Crystal	Case	Theory	Remark	Binding energy of occupied level 13, counted from the highest, with levels of like energy grouped [eV]	Binding energy of occupied level 14, counted from the highest, with levels of like energy grouped [eV]	Binding energy of occupied level 15, counted from the highest, with levels of like energy grouped [eV]	Binding energy of occupied level 16, counted from the highest, with levels of like energy grouped [eV]	Binding energy of occupied level 17, counted from the highest, with levels of like energy grouped [eV]	Binding energy of occupied level 18, counted from the highest, with levels of like energy grouped [eV]
gaseous Co(C2Me2)(CO)(NO)	name: (2-butyne)(carbonyl)(nitrosyl)cobalt	G0W0@ωB97X-D3(BJ)//ωB97X-D3(BJ)	not checked against measurements; spin-contaminated	10.9	14.8	14.8	15.0	15.0	15.1